ZnO, point defect C_O, neutral, 2 unpaired electrons, 1e20 defects/cm³ / PBEsol (partly with r2SCAN force constants) + T-matrix and Boltzmann transport (remark: the same calculation in r2SCAN missed its lab check; leaves out scattering by the defect's spin or reorientation; the change in the bonds probably reaches beyond the atoms calculated; from a small supercell, whose images affect the defect strongly; the longest shear waves are probably too slow) / average defect scattering rate of 0.5 THz phonons from mass contrast alone 4.6e-05 ns⁻¹ / average defect scattering rate of 1 THz phonons from mass contrast alone 0.00065 ns⁻¹
elementary step CH₃C(O)NC* + * → CH₃CO* + CN* on Ru(0001) / rev-vdW-DF2 (remark: not checked against measurements) / reaction energy with each species adsorbed separately 0.11 eV
otherwise H-covered Si(110), reaction SiH2Cl2(g) → SiHCl2* + H* (dissociative adsorption) at two top atoms that surface each other across a trough (bare Si and bare Si), 1.25 nm² cell / transition-state theory on rev-vdW-DF2//r2SCAN+rVV10 (remark: r2SCAN+rVV10 missed its lab check on barriers; a barrierless path may exist) / log10 of the reaction rate per free site in s⁻¹ from the gas at 1 Torr and 400 °C 3.8 / log10 of the reaction rate per free site in s⁻¹ from the gas at 1 Torr and 600 °C 3.4 / log10 of the reaction rate per free site in s⁻¹ from the gas at 1 Torr and 800 °C 3.2 / log10 of the reaction rate per free site in s⁻¹ from the gas at 1 Torr and 1000 °C 3.1
GaInZnO₄ (R3m), O vacancy, ordered model, (3 Ga + 1 Zn)-coordinated O site, neutral, 1e20 defects/cm³ / r2SCAN + T-matrix and Boltzmann transport (remark: this method missed its lab check; the real, disordered material conducts heat much less well; a lower structure may have been missed; this charge state may not be the stable one) / κ_lat perpendicular to c at room temperature 22.7 W/mK / κph(300 K) along c 18.2 W/mK
OH-terminated m-HfO₂(1̄11) (terminal OH: 2.3 nm⁻², bridging OH: 2.3 nm⁻²), Zr atom (in C6H18N3Zr; bonded to 3 N, and to 2 O of the surface) of the adsorbed product of the step O-H* + Zr(NMe2)4 → O-Zr(NMe2)3* + HNMe2, coverage 0.76 per nm² / r2SCAN ΔSCF on r2SCAN+rVV10 geometries (remark: its lab check passed, but had no case like this; its calibration, in a metal, may not carry over; the product may have lower forms; less sure for a transition metal in a compound) / Zr 3d5/2 binding energy (referenced to the vacuum level of the adsorbate-free surface, calibrated to one measured line) 185.75 eV
gaseous AlMe(OSiH3), name: methyl(siloxo)aluminium / ωB97X-D3(BJ) / r(Al-C) 1.967 Å / r(Al-O) 1.698 Å / C–Al–O valence angle 116 °
gas-phase reaction MgCl → Mg + Cl / a collision-limit estimate on ωB97M-V//PBE0-D3(BJ) (remark: not checked against measurements) / log10 of the upper-bound first-order rate constant (s⁻¹) in the high-pressure limit at 200 °C -18.9 / log10 of the upper-bound first-order rate constant (s⁻¹) in the high-pressure limit at 300 °C -13.1 / log10 of the upper-bound first-order rate constant (s⁻¹) in the high-pressure limit at 400 °C -9.1
a-InGaZnO (In:Ga:Zn = 1:1:4), H atom (neighbours Zn at 1.66 Å (which has 3 O), Zn at 1.77 Å (3 O); nearest O at 2.65 and 2.78 Å) at an O vacancy holding two H (charge 0; as two H on metals; the missing O was bonded to 4 Zn; nearest metals Zn at 1.9 Å, Zn at 2.0 Å, Zn at 2.1 Å, Zn at 2.1 Å and Zn at 3.7 Å) / HSE06 on r2SCAN geometries (remark: such values missed their lab check, which had only other elements; a learned potential made the glass; includes a lasting rearrangement of the glass) / ²H quadrupole coupling constant C_Q 0.053 MHz / EFG asymmetry parameter η 0.47